## non-crystalline Ga2O3, O atom (of those within 4 Å) whose 1s level changes most at an O vacancy holding one H (charge +1)
HSE06 ΔSCF on r2SCAN geometries results
remark: not checked against measurements; a learned potential made the glass; without the cell's charged background, about 0.2 eV higher per unit of positive charge; some sites include a lasting rearrangement of the glass
core-level O 1s binding-energy shift (relative to its element's mean in the defect-free film, mean over 24 sites): 0.41 eV
core-level O 1s binding-energy shift (relative to its element's mean in the defect-free film, lowest of 24 sites): -1.06 eV
core-level O 1s binding-energy shift (relative to its element's mean in the defect-free film, highest of 24 sites): 1.24 eV

## HfO2(-111) (monoclinic, fluorinated, 18.3 F/nm²), one impact of a neutral 35 eV Ar atom, normal incidence, aimed 0.1 Å from the highest atom (F), path passing 0.08 Å from F 1.8 Å above the top and 0.69 Å from Hf at the top, slab at 0 K, depth below the host's highest atom (negative above)
r2SCAN molecular dynamics results
remark: one trajectory, not a mean
depth of the projectile (at 1 fs): -5.00 Å
depth of the projectile (at 6 fs): -4.35 Å
depth of the projectile (at 11 fs): -3.70 Å
depth of the projectile (at 16.6 fs): -3.07 Å
depth of the projectile (at 19.4 fs): -2.83 Å
depth of the projectile (at 42.1 fs): -2.58 Å

## a shorted capacitor of polar (Pca21) Hf0.5Zr0.5O2 (001) between N-ended TiN(111) electrodes, 8 cation planes thick, ordered alloy, rock-salt TiN strained to fit the film, abrupt single-domain model, polarization counted from cubic fluorite, with 1/2 O added and 1/2 H added for each outermost cation at its top interface, polarized away from the top interface
PBEsol on r2SCAN+rVV10 geometries results
remark: not checked against measurements; an electrode reconstructed; an electrode reconstructed in the reference capacitor
shift of the top interface's electron barrier from the stoichiometric interface's: 0.52 eV

## ligand-exchange pathway from W(CH3)6 + Zn(C2H5)2 to W(C2H5)(CH3)5 + Zn(C2H5)(CH3) in the gas phase
PBE0-D3(BJ)//ωB97X-D3(BJ) results
remark: not checked against measurements
transition-state enthalpy at 298 K (relative to the separated reactants, singlet path, step 1 of 2): 9.1 kJ/mol

## HF-promoted hydrolysis of the Si-O linkage of Si(OH)3-OH in water, plus 3 explicit H2O, etchant conc. 1 M, proceeding associatively on a path other than the lowest found
r2SCAN-D4/SMD//B3LYP-D4 results
remark: this method missed its lab check
Gibbs energy barrier at 25 °C (largest rise from the reactants or any minimum reached first): 73.3 kJ/mol

## OH-terminated α-cristobalite SiO2(101) with 4.9 single Si-OH groups per nm², band of the bend of OH bonded to Si (mixed with the Si-O stretch of OH bonded to Si; the 3rd highest in wavenumber of 3 such; 2 modes per cell) at the reacting site before the step Sn-O-H* + HfCl4 → Sn-O-HfCl3* + HCl (earlier: SnCl4 binds at O-H and loses Cl as HCl, then H2O replaces the grafted group's Cl with OH, releasing HCl (three times)), slab model with a cell area of 1.6 nm²
rev-vdW-DF2 results
remark: not checked against measurements
infrared intensity (per cell, field normal to the surface): 2.8 km/mol

## amorphous In-Ga-Zn-O (In:Ga:Zn = 4:2:3), In atom (neighbours O at 2.17, 2.17, 2.17, 2.21, 2.22 and 2.35 Å; nearest metal Zn at 2.94 Å; 4.78 Å from the defect) at an O vacancy holding one H (charge 0; as H on metal; the missing O was bonded to 1 In, 1 Ga and 2 Zn; nearest metals Zn at 1.8 Å, Ga at 1.9 Å, Zn at 2.1 Å, In at 2.6 Å and Zn at 3.3 Å)
r²SCAN results
remark: not checked against measurements; a learned potential made the glass; it may ionize in a larger cell; this method's Ga and In couplings were 30 to 70% too small in two measured radicals; the isotropic part lacks core polarization; this form is never the stable one in HSE06
isotropic ¹¹⁵In hyperfine coupling: 246 MHz
principal ¹¹⁵In hyperfine value (smallest in size): 243 MHz
principal ¹¹⁵In hyperfine value (middle in size): 244 MHz
principal ¹¹⁵In hyperfine value (largest in size): 250 MHz

## amorphous In-Ga-Zn-O (In:Ga:Zn = 5:1:3), interstitial H (charge 0; as H on metal; nearest metals Zn at 1.7 Å, In at 2.7 Å, In at 2.9 Å, Zn at 2.9 Å and In at 3.5 Å)
HSE results
remark: not checked against measurements; a learned potential made the glass; the structure isn't a minimum in HSE06
energy relative to the mean of the two neighbouring charge states (positive if this form is never stable, counting only the hydride at -1): 1.92 eV

## the reaction NiCl2* → NiCl* + Cl* on Si-terminated NiSi2(111) precovered with 15.6 Si per nm², 1.15 nm² cell
optB88-vdW//rev-vdW-DF2 results
remark: the same calculation in rev-vdW-DF2 missed its lab check on clean surfaces' barriers
energy of the transition state relative to the gas-phase reactant: -3.05 eV
energy of the transition state less that on the clean surface, both relative to the gas: 0.04 eV

## gaseous Co(NH2)(iPr-amd)⁺, quintet, cation of: amido(N,N'-diisopropylacetamidinato)cobalt
ωB97X-D3(BJ) results
remark: a ground state's spin is unsure
zero-point energy: 7.349 eV

## added Co atom in a-ZrSiO4, charge state +1, E_F at midgap, averaged over the lowest-energy site of each cell
HSE06 on r2SCAN geometries results
remark: not checked against measurements; a learned potential made the glass
solution energy (against a free Co atom): -3.36 eV

## a free-standing (010) film of 6 cation layers cut from polar orthorhombic (Pca21) Hf0.5Zr0.5O2, polar axis c, Hf and Zr in alternate planes, 2×1 cell, bare, doped with 2 Gd for Hf and 1 O vacancy per 53 Å² cell, dopants in the second cation layer
one-shot HSE06 on r2SCAN+rVV10 orbitals and geometries results
remark: not checked against measurements; includes a move of the O vacancy to the surface
solution energy (taking up bixbyite Gd2O3 and giving off monoclinic HfO2): -0.115 eV per Gd

## clean Mo(110), band of the C-C stretch of CH bonded to two C and Mo (mixed with the bend of CH bonded to two C and two Mo; the highest in wavenumber of 3 such; 2 modes per cell) at the reacting site after the step aniline → NHPh* + H* (aniline dissociates at a bond to H), slab model with a cell area of 1.1 nm²
GGA-PBEsol results
remark: the product may have lower forms
mean length of the stretching bonds: 1.452 Å

## amorphous In-Ga-Zn-O (In:Ga:Zn = 3:1:2), O atom (bonded to 1 In, 1 Ga and 1 Zn; 4.00 Å from the defect) at interstitial H (charge -1; as H on metal; nearest metals In at 1.8 Å, Zn at 2.0 Å, Ga at 2.7 Å, In at 2.8 Å and Zn at 2.9 Å)
r²SCAN results
remark: not checked against measurements; a learned potential made the glass; usually not the lowest form at this charge; includes a lasting rearrangement of the glass; without the cell's charged background, about 0.2 eV higher per unit of positive charge; with the core hole its sign may differ
initial-state O 1s binding-energy shift (relative to its element's mean in the defect-free film): 0.06 eV
initial-state O 1s binding-energy shift (relative to the same atom without the defect): -0.15 eV

## Si–N bond-breaking reaction between HF2⁻ and a cluster mimicking silicon nitride (Si(NH2)2(OH)-NHSiH3) under aqueous conditions, microsolvated by 6 extra waters, 1 mol/L etchant, associative route
PBE0-D3(BJ)/SMD//B3LYP-D4 results
remark: this method missed its lab check; probably overstates the barrier, as another protonated group would leave first; a lower path may exist; ωB97M-V's Si-N barriers are far below those from measured etch rates
Gibbs energy barrier at 25 °C (largest rise from the reactants or any minimum reached first): 58.4 kJ/mol
log10 of the Eyring rate per bond in s⁻¹ (25 °C, 1 mol/L of etchant): 2.6

## interstitial O near the interface of Al2O3 on GaN(0001), 5.1 Å into the amorphous Al2O3 from interface 2, the N face, (000-1), of GaN against Al2O3, bonded to 2 Al + 1 O at charge 0, bonded to 3 Al at charge -2
r²SCAN results
remark: one site in one model; the defect moves or rebonds away from this site; its depth differs with its charge; the same calculation in HSE06 missed its lab check
effective correlation energy U (charge -1): -0.24 eV

## Nb2N (P-31m), Mn diffusing by the vacancy mechanism, substitutional on the Nb site, paired with V_Nb
RPBE on r2SCAN geometries results
remark: the same calculation in r2SCAN missed its lab check
activation energy of diffusion at a fixed vacancy concentration: 2.44 eV

## tetragonal-phase (P4mm) PbTiO3(001) with NbO2-terminated SrNbO3(001) top and bottom contacts shorted together, 17 cation planes thick, ending in PbO, cubic perovskite SrNbO3 strained to fit the film, started as one domain, polarity named as it started, planes counted from the interface that the polarization points away from
r2SCAN+rVV10 results
remark: not checked against measurements; the film split into two opposed domains, so its polarization and field are only means; the relaxation didn't fully converge
out-of-plane polar cation-anion offset in cation plane 7: 0.28 Å
out-of-plane polar cation-anion offset in cation plane 8: 0.15 Å
out-of-plane polar cation-anion offset in cation plane 9: 0.14 Å
out-of-plane polar cation-anion offset in cation plane 10: 0.03 Å
out-of-plane polar cation-anion offset in cation plane 11: -0.07 Å
out-of-plane polar cation-anion offset in cation plane 12: -0.10 Å

## amorphous In-Ga-Zn-O (In:Ga:Zn = 3:1:1), O atom (bonded to 3 In and 1 Ga; 2.96 Å from the defect) at an O vacancy (charge 0; the missing O was bonded to 4 In; nearest metals In at 1.8 Å, In at 1.9 Å, In at 2.3 Å, In at 2.8 Å and Zn at 3.8 Å)
r²SCAN results
remark: such values missed their lab check; a learned potential made the glass; the structure isn't a minimum in HSE06; includes a lasting rearrangement of the glass; the sign means little, as η is near 1
quadrupole coupling C_Q of ¹⁷O: -3.03 MHz
field-gradient asymmetry η: 0.96

## GaN(0001), with three F for every four top Ga atoms, after replacing 2.9 N per nm² by 3 F each, 1.05 nm² cell
RPBE//r2SCAN+rVV10 results
remark: a rebuilt layer, which a real surface needn't reach; the polar slab has an unscreened field
shift of the vacuum level from the unmodified surface (against the potential deep in the slab): 0.21 eV

## amorphous gallium zinc oxide with an atomic Ga:Zn ratio of 1:2, Zn atom (bonded to 4 O; to 5 O without the defect; 3.70 Å from the defect) at an O vacancy (charge 0; the missing O was bonded to 1 Ga and 3 Zn; nearest metals Zn at 1.4 Å, Zn at 1.8 Å, Zn at 1.8 Å, Ga at 3.2 Å and Zn at 3.2 Å)
r²SCAN results
remark: not checked against measurements; a learned potential made the glass; includes a lasting rearrangement of the glass; with the core hole its sign may differ
initial-state Zn 1s binding-energy shift (relative to its element's mean in the defect-free film): 0.26 eV
initial-state Zn 1s binding-energy shift (relative to the same atom without the defect): 0.18 eV

## amorphous indium zinc oxide with an atomic In:Zn ratio of 1:5, O atom (bonded to 2 In and 2 Zn at 1.97 to 2.22 Å), defect-free quenched configuration #3
r²SCAN results
remark: such values missed their lab check; a learned potential made the glass
quadrupole coupling C_Q of ¹⁷O: 3.21 MHz
field-gradient asymmetry η: 0.46

## (110)-oriented RuAl with Al(N(CH3)2)2Cl adsorbed on its Al/Ru-terminated surface
r2SCAN+rVV10//rev-vdW-DF2 results
remark: the same calculation in rev-vdW-DF2 missed its lab check; the slab's lower magnetic state isn't used
adsorption energy (negative if bound): -3.32 eV
formation energy (against Al(s), CH4(g), NH3(g), HCl(g) and H2(g)): -0.69 eV

## second intermediate for Si-N bond breaking in Si3N4 wet etching by aqueous NH3 (cluster model Si(NH2)3-NH2), 3 further explicit waters, etchant at 1 mol/L, associative path; at this point: adduct
B3LYP-D4/C-PCM results
Si-N distance (bond to the leaving group): 1.945 Å

## Ti2CN (I41/amd), Sc migration by the vacancy mechanism, an ordered alloy, on Ti's site, paired with a vacancy of Ti
optB86b-vdW on r2SCAN geometries results
remark: the same calculation in r2SCAN missed its lab check; diffusion in real samples may be far faster
activation energy of diffusion with equilibrium vacancies (against bulk Ti): 10.30 eV

## β-Si3N4(0001) covered with NH2 (6.0 nm⁻²) and NH (6.0 nm⁻²), band of the C-C stretch of CH2 bonded to C and Si (mixed with the rock of CH3 bonded to C; C-C stretch of CH3 bonded to C; the lower in wavenumber of 2 such; one mode per cell) at the reacting site after the step N-H* + Si(nPr)Cl3 → N-Si(nPr)Cl2* + HCl, slab model with a cell area of 1.5 nm²
GGA-PBEsol results
remark: not checked against measurements; the product may have lower forms
infrared intensity (per cell, field normal to the surface): 1.9 km/mol

## GaP (F-43m), interstitial Ni at the Ga core of the 90° Shockley partial, Burgers vector 1/6⟨112⟩, line along ⟨110⟩, glide plane (111), core structure: glide set, with the double-period reconstruction, one defect per 15.4 Å of line
HSE06 on r2SCAN geometries results
remark: the same calculation in r2SCAN missed its lab check in Si; includes the potential of a charged line, which depends on the cell
binding energy to the dislocation (positive if they attract, Fermi level at mid-gap, charge +1 at the core and 0 in the bulk): 0.89 eV
binding energy to the dislocation (positive if they attract, charge +1): 1.31 eV

## InP (F-43m), Cu on In's site at the P core of the perfect 60° dislocation, Burgers vector 1/2⟨110⟩, line along ⟨110⟩, glide plane (111), core structure: glide set, with a 5/7 ring and a single period, one defect per 16.7 Å of line
r²SCAN results
remark: this method missed its lab check in Si; the core shifts or is rebuilt, so it depends on the defects' spacing
binding energy to the dislocation (positive if they attract, charge 0): 1.51 eV

## cleavage of CH3CH2I* into CH3CHI* and H* on the (111) face of iridium predosed with 2.5 Me-amd per square nanometre, 1.61 nm² cell, Me-amd: N,N'-dimethylacetamidinate
RPBE//rev-vdW-DF2 results
remark: not checked against measurements
reaction energy (each species adsorbed separately): 0.64 eV

## MoCl5 adsorbed on Si(111), with one Cl on each top Si atom, coverage 0.87 per nm², intact
rev-vdW-DF2//r2SCAN+rVV10 results
remark: not checked against measurements; the gap nearly closes, so it's sensitive to the cell and method
adsorption energy (negative if bound): -0.33 eV

## 4H-SiC, Cl substitutional on C complexed with a vanadium substitutional on Si, 4H polytype, charge -1, spin 3/2, on the hexagonal site of C and the hexagonal site of Si, about Cs symmetry, nucleus: V with 3 C at 1.99 to 2.00 Å and 1 Cl at 2.34 Å, part of the defect and with the most spin
PBEsol on HSE06 geometries results
net spin on the atom (in its Voronoi cell): 2.095 electrons

## the gas-phase dissociative ionization e⁻ + Fe(CO)2(NO) → Fe(CO)(NO)⁺ + CO + 2 e⁻
CCSD(T)//ωB97X-D3(BJ) results
remark: not checked against measurements; some of this molecule's thresholds have a large triples correction; a ground state's spin is unsure
thermochemical threshold energy at 0 K: 8.57 eV